DFT results

| Formula | Symmetry | System | Theory | Remark | me* [m_0] |
|---|---|---|---|---|---|
| SnWO5 | I4mm, #107 | - | DFT-PBEsol | doubtful | 1.08 |
| Lu2CdS4 | Fd-3m | - | PBEsol+D3(BJ) | - | 0.20 |
| HfZrO4 | Pc | -1.5% biaxial strain in the (001) plane | GLLB-SC | doubtful | 2.27 |
| AlScO3 | P3m1 | at 4.5 GPa | DFT-PBEsol | - | 0.44 |
| ordered Zr0.5Ti0.5O2 | Cm, #8 | (001) plane strained biaxially by +3%, remaining dimensions unchanged | DFT-PBEsol | - | 0.71 |
| ideal beta-cristobalite GeO2 | Fd-3m, #227 | 1.5 GPa | DFT-PBE | - | 0.32 |
| In3SbS3 | R3c, #161 | - | DFT-PBEsol | - | 0.27 |
| CdZn3Se3Te | Pmm2, #25 | [010]–[100] shear strain: +3.6% | DFT-PBE | - | 0.07 |
| KCaCO3F | P-6m2, #187 | - | DFT-PBE | - | 0.61 |
| polar orthorhombic HfO2 | Pca21, #29 | [100]–[010] shear strain: +3% | DFT-PBE | - | 1.89 |
| HfSSe | - | sheet | DFT-PBE | - | 0.38 |
| Re2O4Cl5 | P1, #1 | under biaxial strain of +0.75% in the (001) plane | rev-vdW-DF2 | doubtful: the cell isn't fully relaxed | 4.28 |
| CaLa2Te4 | I-42d, #122 | - | DFT-PBEsol | - | 0.41 |
| GaAlAsSb | R3m | +1.5% biaxial strain in the (0001) plane | DFT-PBEsol | - | 0.08 |
| HfZrSi2O8 | I-4m2, #119 | uniaxial strain ε = -2.4% along [100] | DFT-PBE | doubtful | 1.92 |
| ordered Ge0.5Sn0.5I2 | - | sheet, biaxially strained in plane by +1.5% | PBEsol+D3 | - | 0.26 |
| 2H-CuGaO2 | P63/mmc, #194 | - | DFT-PBEsol | - | 0.48 |
| MoSeTe | - | sheet | DFT (LDA) | - | 0.60 |
| LaInV2O8 | I-4m2, #119 | - | DFT-PBE | - | 1.52 |
| Pb3HfSn2O9 | Cmmm, #65 | - | DFT-PBE | - | 0.38 |
| K6ZnS4 | P63mc, #186 | uniaxial strain ε = +0.75% along [11-20] | DFT (LDA) | - | 0.33 |
| ordered Si1.5Ge1.5N4 | Pm, #6 | under biaxial strain of +1% in the (001) plane | DFT (LDA) | - | 0.42 |
| ordered W0.25Mo0.75S2 | Pmm2, #25 | (010) plane strained biaxially by +3%, remaining dimensions unchanged | r2SCAN+rVV10 | - | 0.57 |
| InGaAl2O6 | Cm, #8 | - | DFT-PBE | - | 0.30 |
| C2Si | Imm2 | - | DFT-PBE | - | 0.34 |
| MgCdZn2Te4 | Cm, #8 | - | DFT-PBEsol | - | 0.10 |
| Sn3GeO4 | Cm | - | DFT-r2SCAN | - | 0.34 |
| YSc2AlN4 | Cm, #8 | under biaxial strain of +1.5% in the (100) plane | DFT-r2SCAN | - | 0.32 |
| Cs3Cl2I | P-6m2, #187 | - | DFT-PBE | - | 0.41 |
| LuYAl2O6 | R32 | +2% biaxial strain in the (0001) plane | DFT-PBE | doubtful | 0.55 |
| ZrGeSi2O8 | Pm | - | DFT-PBE | - | 0.62 |
| ordered GaP0.2As0.8 | R3m, #160 | - | r2SCAN+D3(BJ) | - | 0.07 |